DFT results

- CH4N2Se in P2_12_12: HSE12s+SOC calculated lowest direct band-gap energy E_dir 4.126 eV
- VMnCoPd intermetallic in Pmmm, keeping the VMnCoNi lattice: r²SCAN (remark: doubtful: it relaxed to a cell whose proportions differ from the given one's by over 8%) net spin moment 0.69 μB per atom
- Cs5AuO2Se in P4/mmm: r²SCAN lattice parameter a 5.910 Å, c lattice constant 9.726 Å, density ρ 4.753 g/cm³, average nearest-neighbor distance 2.740 Å
- Zr3RuZn2 intermetallic in I4/mmm, ordered, space group I4/mmm, 67% unlike pairs: optB88-vdW density of states within about 0.4 eV of the Fermi energy 0.670 states/eV per atom
- CdSiBr6 in R-3: GGA-PBEsol cell volume per atom 26.4 A^3/atom
- TiTa intermetallic in Pmmn, keeping the TiMo lattice: LDA density of states within about 0.2 eV of the Fermi energy 1.482 states/eV per atom
- BaGa2O4 (barium gallium oxide) in Pnma: HSE calculated lowest direct band-gap energy E_dir 3.823 eV
- Hf3TiO8 in Pmmm, at 1.5 GPa: PET-OMAD-S (machine-learned potential) cell volume per atom 10.2 A^3/atom
- Sr4Ga2C (strontium gallium carbide) in I4_1/amd: MS-PBEl density of states within about 0.4 eV of the Fermi energy 0.894 states/eV per atom
- Mg2Hg3ZnS6 in P3m1, at 1 GPa: HSE calculated lowest direct band-gap energy E_dir 1.518 eV, hole eff. mass (directional harmonic avg.) 0.444 m_0
- Ru4NiCu3Al8 intermetallic in Amm2, (010)-plane biaxial strain: -0.5%: GGA-PBEsol calculated bandgap 0.00 eV
- Cd2STe in R3m, R3m order with 50% unlike pairs: SevenNet-l3i5 (machine-learned potential) energy difference ΔE with respect to the R3m arrangement having 25% dissimilar-atom pairs 1.243 meV/atom
- Hg2SiSe4 in I-42m: r²SCAN K_0 31 GPa
- chalcopyrite CuGaTe2 in I-42d, -1.5% uniaxial strain along [100]: PBE0 calculated lowest direct band-gap energy E_dir 1.905 eV; vs measured: unstrained CuGaTe2 (chalcopyrite, I-42d): band gap 1.23 eV
- Ta4ZnSnC2 (tantalum zinc tin carbide) in P-6m2: r²SCAN formation enthalpy -0.40 eV/atom
- alpha-MoB2 in P6/mmm, -3% biaxial strain in the (11-20) plane: GGA-PBEsol density of states within about 0.2 eV of the Fermi energy 0.451 states/eV per atom, Fermi velocity averaged over the Fermi surface 6.935 10⁵ m/s, ΔE vs. the undeformed cell 32.96 meV/atom, mean biaxial stress (tension positive) -20.76 GPa